Calculated properties

According to HSE06 ΔSCF on r2SCAN+rVV10 geometries, a C atom (in C4H13N2OSn; bonded to 3 H and N; one of 4 alike) of the adsorbed product of the step O-Sn(NMe2)3* + H2O → O-Sn(NMe2)2(OH)* + HNMe2 (earlier: Sn(NMe2)4 binds at O-H and loses NMe2 as HNMe2) on hydroxylated bixbyite In2O3(111), with 3.4 bridging OH per nm² (coverage 0.56 per nm²) (remark: its lab check passed, but had no case like this; the product may have lower forms) has a BE(C 1s) relative to E_vac of the surface prior to adsorption (single-line experimental calibration) of 289.75 eV.
At the RPBE ΔSCF on r2SCAN+rVV10 geometries level, a C atom (in C4H10AlO; bonded to 3 H and C; one of 2 alike) of the adsorbed product of the step AlMe2(OiPr) → AlMe(OiPr)* + Me* on clean Pt(111) (adsorbate coverage of 0.94 per nm²) (remark: its lab check passed, but had no case like this; the program warned about the relaxation's electronic state; the product may have lower forms) shows a C 1s BE (vs. EF, one-point calibration to experiment) of 284.04 eV.
According to r2SCAN ΔSCF on r2SCAN+rVV10 geometries, a C atom (in C4H10AlO; bonded to 3 H and Al) of the adsorbed product of the step AlMe2(OiPr) → AlMe(OiPr)* + Me* on clean Ge(100)-p(2×2) with buckled dimers (adsorbate coverage of 0.78 per nm²) (remark: its lab check passed, but had no case like this; the product may have lower forms) has a BE(C 1s) relative to E_vac of the surface prior to adsorption (single-line experimental calibration) of 288.59 eV.
At the RPBE ΔSCF on r2SCAN+rVV10 geometries level, a C atom (bonded to H, 2 C and Ru; one of 5 alike) of intact adsorbed RuCp2 on clean Mo(110) (adsorbate coverage of 0.89 per nm²) (remark: its lab check passed, but had no case like this; partly dissociated, with a bond stretched by over 18%) shows a C 1s BE (vs. EF, one-point calibration to experiment) of 284.65 eV.
At the PBEsol ΔSCF on r2SCAN+rVV10 geometries level, a C atom (bonded to 3 H and In; C-In 2.14 Å) of intact adsorbed InMe3 on AlN(0001), with three F for every four top Al atoms (coverage 1.00 per nm²) (remark: its lab check passed, but had no case like this; the slab has an unscreened polarization field; partly dissociated, with a bond stretched by over 18%; the slab's own field lowers the top's lines by roughly 0.55 eV against the substrate's; at best metastable, as a reacted form is lower; a bond of the surface opens) shows a BE(C 1s) relative to E_vac of the surface prior to adsorption (single-line experimental calibration) of 290.85 eV.
At the r2SCAN ΔSCF on r2SCAN+rVV10 geometries level, a C atom (in C2H5Zn; bonded to 2 H, C and Zn) of reacted ZnEt2 (split into C2H5Zn (on Ge and O) and C2H5 (on Si)) on Si0.5Ge0.5(100), with OH on each dimer's Si and H on its Ge, on alternate sides of the row (coverage 0.82 per nm²) (remark: its lab check passed, but had no case like this; one random arrangement of the alloy; other products may be lower) shows a BE(C 1s) relative to E_vac of the surface prior to adsorption (single-line experimental calibration) of 288.28 eV.
At the r2SCAN ΔSCF on r2SCAN+rVV10 geometries level, a C atom (bonded to 2 O and C, and to Co of the surface) of intact adsorbed CF3COOH on clean Co(0001) (adsorbate coverage of 1.19 per nm²) (remark: its lab check passed, but had no case like this) shows a C 1s BE (vs. EF, one-point calibration to experiment) of 286.34 eV.
At the r2SCAN ΔSCF on r2SCAN+rVV10 geometries level, a C atom (in C3H9O4Si; bonded to 2 H, O and C) of the adsorbed product of the step O-SiHMe(OEt)* + O3 → O-SiMe(OEt)(OOOH)* (earlier: SiHMe(OEt)2 binds at O-H and loses OEt as EtOH) on α-cristobalite SiO2(101) with 4.9 single silanols per nm² (coverage 0.61 per nm²) (remark: its lab check passed, but had no case like this; the product may have lower forms) shows a BE(C 1s) relative to E_vac of the surface prior to adsorption (single-line experimental calibration) of 292.42 eV.
At the HSE06 ΔSCF on r2SCAN+rVV10 geometries level, a C atom (in a molecule with no bond to the surface; bonded to 3 H and N; one of 6 alike) of intact adsorbed HfCp(NMe2)3 on NH2/NH-terminated β-Si3N4(0001) with 6.0 NH2 nm⁻² and 6.0 NH nm⁻² (adsorbate coverage of 0.67 per nm²) (remark: its lab check passed, but had no case like this) shows a BE(C 1s) relative to E_vac of the surface prior to adsorption (single-line experimental calibration) of 290.17 eV.
At the PBEsol ΔSCF on r2SCAN+rVV10 geometries level, a C atom (in C11H24N3Zr; bonded to 3 H and N; one of 6 alike) of reacted ZrCp(NMe2)3 (turned into C11H24N3Zr (with H from the slab, on O)) on hydroxylated anatase TiO2(001) surface (4.7 terminal OH/nm²) (adsorbate coverage of 0.78 per nm²) (remark: its lab check passed, but had no case like this; the real surface's full reconstruction is left out; other products may be lower) shows a BE(C 1s) relative to E_vac of the surface prior to adsorption (single-line experimental calibration) of 290.64 eV.
At the HSE06 ΔSCF on r2SCAN+rVV10 geometries level, a C atom (bonded to H, O and 2 C) of intact adsorbed AlMe2(OiPr) on bare monoclinic HfO2(-111) (coverage 0.76 per nm²) (remark: its lab check passed, but had no case like this) shows a BE(C 1s) relative to E_vac of the surface prior to adsorption (single-line experimental calibration) of 291.89 eV.
According to PBEsol ΔSCF on r2SCAN+rVV10 geometries, a C atom (bonded to 3 H and C; one of 4 alike) of intact adsorbed Zr(NEtMe)4 on clean Ir(111) (adsorbate coverage of 0.63 per nm²) (remark: its lab check passed, but had no case like this; a charge-transfer final state, so the main line may lie higher) has a C 1s BE (vs. EF, one-point calibration to experiment) of 284.59 eV.
According to PBEsol ΔSCF on r2SCAN+rVV10 geometries, a C atom (in C5H4; bonded to H and 2 C, and to W of the surface; one of 2 alike) of the adsorbed product of the step C5H5* → C5H4* + H* (earlier: Cp is adsorbed alone) on clean W(110) (adsorbate coverage of 0.88 per nm²) (remark: its lab check passed, but had no case like this; the product may have lower forms) has a C 1s BE (vs. EF, one-point calibration to experiment) of 284.81 eV.
At the PBEsol ΔSCF on r2SCAN+rVV10 geometries level, a C atom (bonded to 3 H and C; C-C 1.52 Å) of intact adsorbed GaEt3 on hydroxylated monoclinic ZrO2(-111), with 4.5 bridging OH per nm² (coverage 0.75 per nm²) (remark: its lab check passed, but had no case like this; a bond of the surface opens) shows a BE(C 1s) relative to E_vac of the surface prior to adsorption (single-line experimental calibration) of 289.36 eV.
According to RPBE ΔSCF on r2SCAN+rVV10 geometries, a C atom (in C4F4; bonded to 2 F and C, and to Al of the surface) of reacted hexafluorobutadiene (split into 2 × F (on Al) and C4F4 (on Al)) on clean Al(111) (adsorbate coverage of 0.91 per nm²) (remark: its lab check passed, but had no case like this; other products may be lower) has a C 1s BE (vs. EF, one-point calibration to experiment) of 287.09 eV.
According to r2SCAN ΔSCF on r2SCAN+rVV10 geometries, a C atom (bonded to 3 H and Si; one of 2 alike) of intact adsorbed SiMe2(NMe2)2 on clean (100)-oriented MgO surface (adsorbate coverage of 0.71 per nm²) (remark: its lab check passed, but had no case like this) has a BE(C 1s) relative to E_vac of the surface prior to adsorption (single-line experimental calibration) of 289.49 eV.